DFT results

orthorhombic WMoPt4 [Pmmm], (111) face
functional: DFT-r2SCAN
E_surf: 2.50 J m⁻²

PbCdTeO6 [C2]
functional: DFT-r2SCAN
modulus of rigidity: 46 GPa
elastic modulus: 124 GPa

rhombohedral Tl2CdO2 [R-3m]
functional: DFT-r2SCAN
magnetization M: 0.00 μ_B/atom

cubic SrPd4Sn12 [Im-3]
functional: r2SCAN+rVV10
compression modulus: 78 GPa

K2NaY2(AsO4)3 [I41/acd], Ca on Y's site
functional: r2SCAN, against HSE06's band edges
acceptor ionization energy: 1.58 eV
depth of the deepest CTL from the closest band edge: 1.58 eV

rhombohedral Sc6Hf21C25 [R-3m], (01-12) face
functional: DFT-PBEsol
E_surf: 1.92 J m⁻²

orthorhombic Pa2Ni9P [Pmmm]
functional: DFT-r2SCAN
volume: 13.0 Å³/atom

tetragonal Cs2K2Mg3F10 [I4/mmm]
functional: DFT-r2SCAN
compression modulus: 50 GPa

Ba2Nb2O5N [P4/mmm], metal: Ba
functional: DFT-r2SCAN
onset voltage of reduction relative to barium: 0.67 V
gravimetric barium storage capacity in the initial reduction step: 48 mAh/g
oxidative stability limit versus barium: 1.47 V
first-step Ba extraction capacity: 48 mAh/g

triclinic Ni2RuRe3O11F [P-1]
functional: DFT-r2SCAN
E_form: -1.55 eV per atom

rhombohedral Mn2InSbO6 [R3]
functional: r2SCAN+U
theoretical direct band gap: 1.48 eV

orthorhombic BaLa2O4 [Cmcm], (131) face
functional: DFT-r2SCAN
E_surf: 0.76 J m⁻²

Ti7V2PbSnC8 [P3m1]
functional: DFT-r2SCAN
magnetization M: 0.00 μ_B/atom

LaCu6Ti4Ru4O24 [Pmm2]
functional: DFT-r2SCAN
modulus of rigidity: 100 GPa
elastic modulus: 262 GPa

hexagonal Ta2NbN3 [P-62m]
functional: DFT-r2SCAN
mass per unit volume: 12.09 g cm⁻³
energy relative to the most stable decomposition products: -7 meV/atom
atomisation energy per atom: 7.48 eV per atom
D(E_F): 0.10 per eV per atom

C40 niobium digermanide, (10-11) face, sites: 2
functional: RPA, on RPBE's structures
ΔE_ads of CO at the RPA level: -0.78 eV